NbMn2CaO6 (P1, #1)
functional: PBEsol
wavenumber of the lowest-lying optical phonon at the Brillouin zone centre (negative if imaginary): 140.9 cm⁻¹

Co4Ag3 (R-3m), -1.5% uniaxial strain along [11-20]
functional: PBEsol
volume: 13.2 Å³/atom

HgZn2Se3 (P1, #1), in the unit cell of Zn2HgS3
functional: EV93
remark: doubtful
conduction-band effective mass: 0.17 m_e

hafnium germanate (Cmmm, #65), under biaxial strain of -2.4% in the (100) plane
functional: PBEsol
computed minimum direct energy gap: 1.601 eV

BiIn2LaSe4 (P2/m, #10), under biaxial strain of -2.4% in the (010) plane
functional: r2SCAN
unit-cell parameter a: 7.306 angstrom
b-axis lattice constant: 4.403 angstrom
length of lattice vector c: 7.770 angstrom
ρ: 6.255 g/cm³
avg. NN distance rNN: 3.016 angstrom
minimum first-shell coordination distance d_min of In: 3.149 angstrom

HgTl4P4Te (R3m)
functional: MACE-MPA-0 (machine-learned potential)
volume: 29.4 Å³/atom

SnAuZr (P6_3mc, #186)
functional: r2SCAN
ρ: 10.75 g/cm³
avg. NN distance rNN: 2.816 angstrom
unit-cell parameter a: 4.679 angstrom
length of lattice vector c: 6.632 angstrom
shortest Au–X distance (X any atom): 2.746 angstrom

PtRhFeV (Pmmm, #47), at a pressure of 3 GPa
functional: LAK
remark: doubtful
volume: 14.2 Å³/atom

C2H8ClNOGe (P-1), at 3 GPa
functional: HSE06+BSE
binding energy of the lowest zero-momentum exciton: 1.164 eV
lowest bright exciton energy: 4.568 eV
refractive index n at 589 nm with electron-hole interaction: 1.840

Sn2BiScSr2O9 (Cmmm, #65)
functional: MACE-MPA-0 (machine-learned potential)
volume: 13.8 Å³/atom

CdBH5 (C2/c, #15)
functional: PBEsol
computed E_gap: 2.12 eV

AuCs5As2 (R-3m, #166)
functional: MACE-MPA-0 (machine-learned potential)
bulk modulus B: 16 GPa

Nb4Ti2ZrHfGe4 (Amm2, #38), at a pressure of 8 GPa
functional: r2SCAN
volume: 16.9 Å³/atom

Cu4Si (I4/m), -1% uniaxial strain along [110]
functional: HSE12
volume: 11.9 Å³/atom

SnZrHfSe6 (R-3, #148)
functional: rev-vdW-DF2
DOS within ~0.4 eV of EF: 0.211 states/eV per atom

Be2BO3H (R-3c, #167), under biaxial strain of -1.5% in the (0001) plane
functional: r2SCAN+rVV10
computed E_gap: 6.64 eV

CuPdCo4 (P-6, #174), -0.8% uniaxial strain parallel to [11-20]
functional: TM
total magnetic moment per atom: 1.23 μB per atom

InFe3 (P6_3/mmc, #194), 120° spin structure
functional: LDA
DOS within ~0.2 eV of EF: 1.469 states/eV per atom
maximum local spin moment: 1.880 Bohr magnetons
energy relative to the FM-initialized state: 247.8 meV per Fe atom

Al2Zr3 (P4/mbm, #127), at a pressure of 10 GPa
functional: r2SCAN
volume: 19.0 Å³/atom

Pd2Hf5 (I4/mmm, #139)
functional: LDA
remark: doubtful: it includes the strain energy of another functional's geometry
E_f: -0.30 eV per atom

Mo3NbHf2 (R-3m, #166)
functional: PBEsol
DOS within ~0.2 eV of EF: 0.598 states/eV per atom

Hf4TeSe3 (C2, #5), under biaxial strain of +0.8% in the (010) plane
functional: r2SCAN
volume: 20.5 Å³/atom

Fe2Ba2OSe2Cl2 (I4/mmm, #139)
functional: PBEsol
volume: 21.2 Å³/atom

NiRh (I4_1/amd, #141)
functional: optPBE-vdW
volume: 12.6 Å³/atom